DFT results

| compound | system | method | length of the new Ga-F bond in the product [Å] |
|---|---|---|---|
| bare (10-10)-oriented GaN substrate | etch step *Ga + *NH2 + HF(g) → *Ga-F + NH3(g) (HF turning NH2 into NH3; once the site has reacted with 2 HF), 0.99 nm² cell | r2SCAN+rVV10 | 1.77 |
| hydroxylated β-Ga2O3(010), with 5.8 terminal OH and 5.8 bridging OH per nm² | etch step *Ga + *OH + HF(g) → *Ga-F + H2O(g) (HF turning OH into H2O), 1.37 nm² cell | r2SCAN+rVV10 | 1.81 |